formula  symmetry  case  functional  remark  result
zinc blende gallium(III) phosphide  -  N_P–Hᵢ complex, charge -1, C2v symmetry, atom: the defect's N, with 4 Ga and 1 H as neighbours  DFT-r2SCAN  the cell may be too small  Einstein wavenumber ν̃_E in the stiffest direction with the remaining atoms held fixed 524 cm-1; second-highest vibrational wavenumber from the single-atom partial Hessian (all other atoms frozen) 517 cm-1; lowest principal Einstein frequency of the atom with the rest of the lattice held fixed 403 cm-1
hafnium zirconate (HfZrO₄)  Pc  Mg_Hf center, polar orthorhombic phase, Hf and Zr in alternate (001) planes, charge -2, C1 symmetry, atom: the defect's Mg, with 7 O as neighbours  PBEsol at r²SCAN's lattice  -  Einstein wavenumber ν̃_E in the stiffest direction with the remaining atoms held fixed 303 cm-1
tungstenite (tungsten disulphide)  P6₃/mmc  C_S–C_S complex, 2H polytype, at the measured lattice, charge -2, D3h symmetry, atom: one of the defect's two C, with 1 C and 3 W as neighbours  DFT-r2SCAN  -  Einstein wavenumber ν̃_E in the stiffest direction with the remaining atoms held fixed 718 cm-1; second-highest vibrational wavenumber from the single-atom partial Hessian (all other atoms frozen) 713 cm-1; lowest principal Einstein frequency of the atom with the rest of the lattice held fixed 569 cm-1
carbon (C)  Fd3̄m  Be_C–O_C complex, charge -1, Cs symmetry, atom: the defect's O, with 2 C and 1 Be as neighbours  DFT-r2SCAN  -  Einstein wavenumber ν̃_E in the stiffest direction with the remaining atoms held fixed 776 cm-1; second-highest vibrational wavenumber from the single-atom partial Hessian (all other atoms frozen) 741 cm-1; lowest principal Einstein frequency of the atom with the rest of the lattice held fixed 607 cm-1
c-elemental silicon  -  S_Si–Te_Si complex, charge +2, C3v symmetry, atom: the defect's S, with 3 Si as neighbours  PBEsol at r²SCAN's lattice  -  highest single-atom vibrational wavenumber in a 64-site cell with one k-point and all other atoms frozen 306 cm-1
4H-carborundum  -  Be_Si–Fᵢ complex, 4H polytype, charge -1, C1 symmetry, atom: the defect's Be, with 1 F and 3 C as neighbours  DFT-r2SCAN  -  Einstein wavenumber ν̃_E in the stiffest direction with the remaining atoms held fixed 760 cm-1; second-highest vibrational wavenumber from the single-atom partial Hessian (all other atoms frozen) 602 cm-1; lowest principal Einstein frequency of the atom with the rest of the lattice held fixed 541 cm-1
calcium difluoride (CaF₂)  Fm3̄m  O_F–v_F complex, charge -1, C2v symmetry, atom: the defect's O, with 4 Ca as neighbours  DFT-r2SCAN  -  Einstein wavenumber ν̃_E in the stiffest direction with the remaining atoms held fixed 428 cm-1; second-highest vibrational wavenumber from the single-atom partial Hessian (all other atoms frozen) 409 cm-1; lowest principal Einstein frequency of the atom with the rest of the lattice held fixed 387 cm-1
β-Ga2O3  C2/m  Li on Ga's site next to N on O's site, charge +1, at a 3-fold site of O and a 4-fold site of Ga, C1 symmetry, atom: the defect's N, with 1 O, 1 Ga and 1 Li as neighbours  DFT-r2SCAN  -  Einstein wavenumber ν̃_E in the stiffest direction with the remaining atoms held fixed 994 cm-1; second-highest vibrational wavenumber from the single-atom partial Hessian (all other atoms frozen) 357 cm-1; lowest principal Einstein frequency of the atom with the rest of the lattice held fixed 253 cm-1
wurtzite aluminium nitride  -  Y_Al–Nᵢ complex, charge 0, Cs symmetry, atom: the defect's N, with 1 N, 2 Al and 1 Y as neighbours  DFT-r2SCAN  -  Einstein wavenumber ν̃_E in the stiffest direction with the remaining atoms held fixed 1027 cm-1; second-highest vibrational wavenumber from the single-atom partial Hessian (all other atoms frozen) 579 cm-1; lowest principal Einstein frequency of the atom with the rest of the lattice held fixed 409 cm-1
rhombohedral lanthanum aluminum oxide  R3̄c  N_O–Si_Al complex, charge 0, C1 symmetry, atom: the defect's N, with 1 Si, 1 Al and 4 La as neighbours  DFT-r2SCAN  -  Einstein wavenumber ν̃_E in the stiffest direction with the remaining atoms held fixed 784 cm-1; second-highest vibrational wavenumber from the single-atom partial Hessian (all other atoms frozen) 458 cm-1; lowest principal Einstein frequency of the atom with the rest of the lattice held fixed 442 cm-1
bixbyite indium sesquioxide  Ia3̄  Si_In–Oᵢ complex, charge +2, C1 symmetry, atom: the defect's Si, with 6 O as neighbours  DFT-r2SCAN  -  Einstein wavenumber ν̃_E in the stiffest direction with the remaining atoms held fixed 548 cm-1; second-highest vibrational wavenumber from the single-atom partial Hessian (all other atoms frozen) 431 cm-1; lowest principal Einstein frequency of the atom with the rest of the lattice held fixed 395 cm-1
zinc blende indium(III) phosphide  F4̄3m  Be_In center, charge -1, Td symmetry, atom: the defect's Be, with 4 P as neighbours  DFT-r2SCAN  -  Einstein wavenumber ν̃_E in the stiffest direction with the remaining atoms held fixed 410 cm-1; second-highest vibrational wavenumber from the single-atom partial Hessian (all other atoms frozen) 409 cm-1; lowest principal Einstein frequency of the atom with the rest of the lattice held fixed 409 cm-1